PBEsol ΔSCF on r2SCAN+rVV10 geometries run on SiO2 (amorphous, dried, strained and exposed Si, free OH: 1.4/nm²), surface O atom (bonded to Si, and to Si of the adsorbate; 0.9 Å below the adsorbate-free surface's top heavy atom) beside reacted SiH(NMe2)3 (split into C4H13N2Si (on O) and C2H6N (on Si)), adsorbed at an areal density of 0.69/nm² (remark: its lab check passed, but had no case like this; one small patch, and a learned potential made the glass; the surface is metastable, as it has a lower form; other products may be lower) finished: O 1s BE (vs. E_vac of the adsorbate-free surface, one-point calibration to experiment) = 537.61 eV, O 1s chemical shift referenced to the substrate's own O 1s line = -0.56 eV
rev-vdW-DF2 run on HCOOH* → HCOO* + H* on ethylbenzene-precovered Ru(0001) (1.3 molecules/nm²), 1.59 nm² cell, PhEt: ethylbenzene (remark: not checked against measurements) finished: reaction energy with each species adsorbed separately = -1.24 eV
PBE0-D4//rev-vdW-DF2 run on sublimation 1/2 Al2(OSiMe3)2H4(s) → AlC3H11OSi(g), molecular crystal, SG C2/c, 2 f.u./primitive cell (remark: the same calculation in rev-vdW-DF2 missed its lab check on differences between like compounds) finished: vibrationless sublimation energy Δ_subE at 0 K = 184.8 kJ/mol, enthalpy of sublimation at 298 K, estimated as the static sublimation energy minus 2RT = 179.8 kJ/mol
LAK on r2SCAN geometries run on amorphous InGaZnO_x (In/Ga/Zn molar ratio 1/3/6), Ga atom (neighbours O at 1.85, 1.88, 1.92, 1.98 and 2.04 Å; nearest metal Zn at 2.78 Å; 4.06 Å from the defect) at an O vacancy (charge +1; the missing O was bonded to 2 Ga and 1 Zn; nearest metals Ga at 1.7 Å, Ga at 1.8 Å, Zn at 2.6 Å, Zn at 3.2 Å and Ga at 3.3 Å) (remark: a learned potential made the glass; this form is never the stable one in HSE06) finished: s-projected atomic spin population (PAW sphere) = -0.001 electrons, p component of the local spin magnetization in the PAW sphere = -0.002 electrons, spin-up minus spin-down d occupation in the atom's PAW sphere = 0.000 electrons
HSE06 ΔSCF run on a-Al2O3/a-SiO2 stack, O atom (bonded to 3 Al at 1.74 to 1.92 Å; 1.0 Å into the amorphous Al2O3 from the interface) in a stack (remark: atoms' shifts narrowly missed their lab check; one small model of the interface) finished: O 1s XPS peak shift towards higher binding energy from the average position inside the amorphous Al2O3 = -0.21 eV
CCSD(T)//ωB97X-D3(BJ) run on e + SiF3(OSiH3) → F + SiF2(OSiH3)+ + 2e (dissociative ionization, gas phase) (remark: not checked against measurements) finished: thermodynamic energy threshold E_thr at 0 K = 14.95 eV
CCSD(T)//ωB97X-D3(BJ) run on gaseous SeH(NEtMe), name: (ethylmethylamido)hydridoselenium (remark: not checked against measurements) finished: vertical IP = 8.93 eV, AEA (anion consists of loosely bound fragments) = 0.46 eV, VDE of the anionic complex of weakly interacting fragments = 2.54 eV
HSE06 on r2SCAN+rVV10 geometries run on tetragonal P42/nmc HfO2, coherent with the (001) plane of the polar phase at -2% biaxial strain, in its own most stable orientation (remark: not checked against measurements) finished: highest occupied level relative to that of the polar Pca2_1 film, aligned at the anions = -0.12 eV, conduction band edge relative to that of the polar Pca21 film, with levels aligned at the anions = -0.02 eV
ωB97M-V//r2SCAN+rVV10 run on amorphous Si3N4 with 4.3 NH2 and 4.3 NH per nm², tetrakis(dimethylamido)hafnium adsorbed on a full inhibitor layer of benzotriazole (bound by benzotriazole + NH2* → C6H4N3* + NH3; 3.4 per nm²), less one molecule per cell,, 1.16 nm² cell (remark: not checked against measurements; one patch of a glass that a learned potential made; the slab has a lower form) finished: adsorption energy for molecular (undissociated) adsorption, negative if favourable = -1.25 eV
r2SCAN+rVV10 run on freestanding ZrO2 membrane with (110) faces and 16 cation layers, derived from the monoclinic P21/c polymorph, clean surface (remark: not checked against measurements; the k-mesh can miss a band edge) finished: bulk-referenced electron affinity (average of the two surfaces) = 1.98 eV
ωB97M-V//ωB97X-D3(BJ) run on gas-phase dissociation RhMe(CO)4⁺ → Rh(CO)4⁺ + CH3 (remark: not checked against measurements) finished: ΔE_diss(0 K) = 0.80 eV
HSE06 ΔSCF on r2SCAN geometries run on low-density amorphous InGaZnO4 (5.24 g/cm³), In atom (with a share of the trapped electrons; neighbours O at 2.11, 2.15 and 2.17 Å; nearest metal Ga at 2.61 Å; 3.44 Å from the defect) at an O vacancy holding one H (charge -1; as H on metal; the missing O was bonded to 2 Ga and 1 Zn; nearest metals Ga at 1.7 Å, Ga at 1.8 Å, Zn at 3.1 Å, Zn at 3.3 Å and In at 3.4 Å) (remark: not checked against measurements; a learned potential made the glass; metals trap two of the electrons, and in HSE06 such forms are almost never as stable as charge +1; without the cell's charged background, about 0.2 eV higher per unit of positive charge) finished: E_B(In 3d) − ⟨E_B(In 3d, defect-free film)⟩ = -0.07 eV
rev-vdW-DF2 run on Si(CH3)2* fragmentation step giving SiCH3* + CH3* on an Co(0001) slab finished: r(C···Si) of the scissile bond in the transition structure = 2.36 Å, ν‡ (magnitude of the imaginary frequency, fixed slab) = 157 cm⁻¹, q_Bader(ads) at the TS = 0.28 e, ZPE(TS) − ZPE(reactant state) = -0.03 eV
optB88-vdW//rev-vdW-DF2 run on the reaction Ru(dmbd)(CO)* → Ru(CO)* + dmbd* on Ru/Si-terminated CsCl-type RuSi(110), dmbd: 2,3-dimethylbutadiene (remark: this method puts whole depositions too far uphill) finished: reaction energy with each species adsorbed separately = 1.03 eV
optB88-vdW//r2SCAN+rVV10 run on bare (111) face of copper, reaction Zr(NMe2)4 → C8H23N4Zr* + H* (by C-H scission; Zr(NMe2)4 = tetrakis(dimethylamido)zirconium) at a full inhibitor layer of butanethiol (bound by BuSH → C4H9S* + ½ H2; 6.1 per nm²), less one molecule per cell,, 1.48 nm² periodic slab model (remark: not checked against measurements) finished: ΔE‡ relative to the separated reactants = 1.65 eV, surface reaction barrier starting from the adsorbed state = 2.56 eV, ΔE‡ shift of the TS level by the inhibitor (inhibited − uninhibited, best site on each) = 2.51 eV
r2SCAN-D4//ωB97X-D3(BJ) run on product adduct of SiCl2(CH2CH2CH3) and SiCl(OSiH3)3 resulting from the gas-phase reaction between SiCl3(CH2CH2CH3) and Si(OSiH3)3, doublet; second reactant: a molecular model of an E′ centre, which is a threefold Si with an unpaired electron; surface modeled: silica (remark: not checked against measurements) finished: enthalpy relative to the separated reactants at 298 K = -49.6 kJ/mol
LDA on r2SCAN+rVV10 geometries run on slab model of the orthorhombic Pca21 Hf0.5Zr0.5O2 (001) surface (free-standing, 8 cation layers), polar c axis, layer-by-layer Hf/Zr ordering, coverage of 2 H2O on each face with 1 H⁺ relocated from the positive to the negative face, both per 26 Å² (remark: not checked against measurements; rough, as the bare film leaves this phase) finished: energy change per cell on H2O uptake, relative to the bare film (negative if favourable) = -8.671 eV
TASK on r2SCAN geometries run on bulk GaAs (F-43m) in which 3.12% of the gallium sites are occupied by beryllium (impurity density 6.9×10²⁰ cm⁻³), periodically doped with neutral impurities, r2SCAN cell parameters from before doping, excluding SOC (remark: not checked against measurements) finished: rms hole–defect scattering matrix element of the dopant multiplied by supercell volume Ω, for q = 0.55 Å⁻¹ at 0.27 eV from the valence band maximum = 22 eV Å³
r2SCAN+rVV10 run on cation-anion co-doped m-ZrO2 (P21/c), Nb on 6.25% of cation sites, N on 3.12% of anion sites, zero external stress, random alloy modelled by one Zr30Nb2O62N2 SQS finished: mean static k value at fixed strain = 20.8, minimum principal static dielectric constant (clamped, constant strain) = 16.4, middle principal static relative permittivity at fixed strain = 22.4, highest principal static relative permittivity at constant strain = 23.5
ωB97M-V/SMD//B3LYP-D4 run on first transition state in the aqueous cleavage of the Si-C bond of Si(OH)2F-CH3 (a cluster model of a low-k organosilicate) by HF, 3 further explicit waters, etchant at 1 mol/L, associative path; at this point: Si-F forms and H transfer finished: Wiberg bond order between the central Si and the leaving C = 0.79, central Si atomic charge (IAO) = 1.87 e, intrinsic atomic orbital (IAO) charge of the departing carbon = -0.94 e, WBI(Si–F, forming) = 0.22
r2SCAN+rVV10 run on N dangling bond (backed by three Ga) near the interface of SiO₂ on the polar faces of Al₀.₂₅Ga₀.₇₅N, 1.0 Å into the Al0.25Ga0.75N from interface 2, the N face, (000-1), of Al0.25Ga0.75N against SiO2, total charge 0, reaction: N• + H2 → N-H + H (remark: one path at one site in one model; not checked against measurements) finished: E_IS relative to neutral DB + H2(g) = 0.60 eV, E_TS − E(DB⁰) − E(H2, gas) = 0.97 eV, E_FS − E(DB⁰) − E(H2, gas) = 0.10 eV, reaction energy referenced to isolated reactants, with the products fully separated = 0.06 eV
PBEsol ΔSCF on r2SCAN+rVV10 geometries run on clean AlN(10-10) surface, surface Al atom (bonded to 3 N, and to O of the adsorbate; 0.1 Å above the adsorbate-free surface's top heavy atom) beside intact adsorbed CO2, adsorbed at an areal density of 1.08/nm² (remark: its lab check passed, but had no case like this) finished: Al 2p3/2 chemical shift referenced to the substrate's own Al 2p3/2 line = 0.84 eV
transition-state theory on ωB97M-V//r2SCAN+rVV10 run on otherwise H-covered Si(001)-2×1, reaction GeH3* → GeH* + H2(g) (elimination from an adsorbed fragment; the group's H leaves with one of its own H atoms) at the two atoms of one dimer (Ge-GeH3 and Ge-H), 2.36 nm² cell (remark: not checked against measurements; a lower path may exist) finished: log10 of the rate constant in s⁻¹ at 400 °C = -1.0, log10 of the rate constant in s⁻¹ at 600 °C = 2.3, log10 of the rate constant in s⁻¹ at 800 °C = 4.4, log10 of the rate constant in s⁻¹ at 1000 °C = 5.8
transition-state theory on ωB97M-V//PBE0-D3(BJ) run on gas-phase reaction ZnHBr → Zn + HBr (remark: not checked against measurements; the program warned about an electronic state) finished: log10[k∞(200 °C)/s⁻¹] = -17.3, log10[k∞(300 °C)/s⁻¹] = -11.8, log10[k∞(400 °C)/s⁻¹] = -7.9